Computed values

## reaction 9/4 MoSi2(s) + Mo(PF3)6(g) → 11/4 MoP2(s) + 1/2 MoP(s) + 9/2 SiF4(g)
r2SCAN+rVV10//rev-vdW-DF2 results
remark: this method missed its lab check, putting depositions too far uphill
Gibbs reaction energy at 200 °C, all gases at 1 bar each: -16.79 eV
Gibbs reaction energy at 300 °C, all gases at 1 bar each: -17.26 eV
Gibbs reaction energy at 400 °C, all gases at 1 bar each: -17.73 eV

## reaction 3 Mo(PF3)6(g) + 2 SiHCl3(g) → Mo3Si(s) + SiCl4(g) + 18 PF3(g) + 2 HCl(g)
r2SCAN+rVV10//rev-vdW-DF2 results
remark: this method missed its lab check, putting depositions too far uphill
Gibbs reaction energy at 200 °C, all gases at 1 bar each: -0.57 eV

## the reaction 1/2 [RhCl(CO)2]2(g) + 1/2 SiH4(g) → Rh(s) + 1/2 SiCl2(g) + 2 CO(g) + H2(g)
r2SCAN+rVV10//rev-vdW-DF2 results
remark: this method missed its lab check, putting depositions too far uphill
Gibbs reaction energy at 200 °C, all gases at 1 bar each: 0.05 eV
Gibbs reaction energy at 300 °C, all gases at 1 bar each: -0.29 eV